Calculated properties

Compound; Space group; System; Theory; Remark; Result
Al6P5N; No. 157; -; r2SCAN meta-GGA; -; "lattice constant a 6.456 Å; c 6.095 Å"
GeSi5; No. 44; -; GLLB-SC; -; computed minimum direct energy gap 1.464 eV
ZrPtSi2; No. 31; -; DFT (PBEsol); doubtful: it includes the strain energy of another functional's geometry; E_form -0.8 eV atom⁻¹
alpha-AuTi3; No. 221; (111) face, 9.3 Å thick film; r2SCAN meta-GGA; -; work function 4.3 eV